Calculated properties

Formula	Space group	Functional	Remark	Result
Mg2RhPd	P4/mmm	DFT-r2SCAN	-	volume 15.2 Å³ per atom
Bi2CoPd3O8	P-1, #2	r²SCAN+U	-	CIE L* 60; redness (a*) 1; b* (CIELAB color) -4; C*ab 4
Y2Zn2In	Cmmm, #65	DFT-r2SCAN	-	volume-normalised absorption cross-section of a small spherical particle in water over 400–700 nm 18 μm²/μm³; volume-normalised absorption cross-section of a small spherical particle in water over 700–1350 nm 8.1 μm²/μm³
K3Er2ScSe6	C2/m, #12	r²SCAN+rVV10 shifted to the HSE06 gap	4f levels left out	energy at which direct absorption first reaches 1 per micrometre 3.34 eV; theoretical excess of the optical onset over the energy gap 0.78 eV; energy at which direct absorption first reaches 10 per micrometre 3.47 eV; α_dir(589 nm) 0.00 per μm; ideal solar cell efficiency for a 0.5 μm thick absorber with direct absorption only 1.6 %
KCrSnS4	Pm, #6	DFT-r2SCAN	-	number of 3p electrons per potassium atom in filled states 6.0; barycentre of the filled part of the K 3p band referenced to the valence band edge Ev -13.37 eV; number of 3d electrons per chromium atom in filled states 4.6; barycentre of the filled part of the Cr 3d band referenced to the valence band edge Ev -1.67 eV; number of 5s electrons per tin atom in filled states 1.2; barycentre of the filled part of the Sn 5s band referenced to the valence band edge Ev -7.65 eV
Mg5Pd6P	Cmmm, #65	DFT-r2SCAN	-	bare conduction-electron plasma energy Ep 4.99 eV; lowest principal unscreened plasma frequency 4.67 eV; lowest plasmon excitation energy 15.37 eV; plasmonic quality factor −ε1/ε2 at 633 nm 0.64; solar absorptance αs (opaque) 34 %; luminous transmittance T_lum for a 10 nm thin film 40 %
Zn3(BO3)2 (zinc orthoborate)	P-1, #2	DFT-r2SCAN	-	elastic tensor component C44 48.4 GPa; elastic tensor component C55 27.7 GPa; elastic tensor component C66 41.5 GPa; elastic tensor component C14 -1.0 GPa; elastic tensor component C15 -11.7 GPa; elastic tensor component C16 -20.4 GPa
Rb2CeCuCl8	P-1	r²SCAN+rVV10 shifted to the HSE06 gap	-	long-wavelength refractive index 1.78; high-frequency relative permittivity 3.17; index of refraction n for 589 nm light 1.87; long-wavelength refractive-index anisotropy 0.132; birefringence Δn at 589 nm 0.196; energy at which direct absorption first reaches 1 per micrometre 2.65 eV
Ba2MgReN4	P2_1/m, #11	DFT-HSE06	-	theoretical band gap 0.00 eV
MnV2Cl6	C2/m, #12	DFT-HSE06	-	theoretical band gap 3.68 eV
K3Cr(CO3)(PO4)	P2_1/m, #11	r²SCAN+U shifted to the HSE06 gap	-	n (E ∥ b, λ = 589 nm) 1.56; refractive index n at 13° from [100] (λ = 589 nm) 1.61; refractive index (589 nm, 15° from c) 1.62
DyRu4B4	I41/acd	DFT-r2SCAN	-	magnitude of the B quadrupole coupling constant 0.415 MHz; position of the highest-frequency peak in the boron NQR spectrum 0.229 MHz
MgSc2Se3	Immm	DFT-r2SCAN	-	ε′(633 nm) -1.2; Im(ε) at 633 nm 2.1
LaCuGa6	P4/mmm	DFT-r2SCAN	-	average La Bader charge 1.46 e; average Cu Bader charge -0.37 e; average Ga Bader charge -0.18 e
La4AgGeO	Cmcm, #63	DFT-r2SCAN	-	La 5d contribution to N(EF) in states per eV per La atom 0.84; La 4f contribution to N(EF) in states per eV per La atom 0.10; Ag 4d contribution to N(EF) in states per eV per Ag atom 0.048; Ge 4s contribution to N(EF) in states per eV per Ge atom 0.009; Ge 4p contribution to N(EF) in states per eV per Ge atom 0.15; O 2p contribution to N(EF) in states per eV per O atom 0.021
NbMnRh2	P4/mmm, #123	DFT-r2SCAN	-	site-resolved magnetic moment (Nb) -0.34 μB; site-resolved magnetic moment (Mn) 3.79 μB; site-resolved magnetic moment (Rh) 0.24 μB
YMg2Pd5	I4/mmm, #139	DFT-r2SCAN	-	bulk modulus B0 120 GPa
Mg2Pd3Sn	P-3m1, #164	DFT-HSE06	-	theoretical band gap 0.00 eV
Ta2Co2Au	P4/mbm, #127	DFT-r2SCAN	-	number of 5d electrons per tantalum atom in filled states 4.1; band center ε_5d − EF of occupied Ta states -2.95 eV; number of 3d electrons per cobalt atom in filled states 7.8; band center ε_3d − EF of occupied Co states -2.37 eV; number of 5d electrons per gold atom in filled states 9.5; band center ε_5d − EF of occupied Au states -5.43 eV
ZrTaFe2	P4/mmm	DFT-r2SCAN	-	normalized volume derivative of the magnetic moment, (V/M)(dM/dV) 2.07; hydrostatic bulk modulus 170 GPa
NaAg2RhCl8	P-1, #2	r²SCAN+rVV10	-	dNN(Rh–Cl) 2.34 Å; dNN(Ag–Cl) 2.41 Å; dNN(Na–Cl) 2.73 Å
SbF5 (antimony pentafluoride)	I4/m, #87	r²SCAN+rVV10	-	elastic tensor component C11 32.1 GPa; elastic tensor component C12 11.3 GPa; elastic tensor component C13 7.0 GPa; elastic tensor component C33 266 GPa; elastic tensor component C44 19.6 GPa; elastic tensor component C66 16.7 GPa
TlCoCl4	P-1, #2	r²SCAN+U+rVV10	-	barycentre of the filled part of the Cl 3p band referenced to the valence band edge Ev -1.95 eV
Sc2NiIn2Sn4	Cmmm, #65	DFT-r2SCAN	-	number of 3d electrons per scandium atom in filled states 1.9; band center ε_3d − EF of occupied Sc states -1.56 eV; number of 3d electrons per nickel atom in filled states 8.9; band center ε_3d − EF of occupied Ni states -1.90 eV; number of 5s electrons per indium atom in filled states 1.2; band center ε_5s − EF of occupied In states -5.68 eV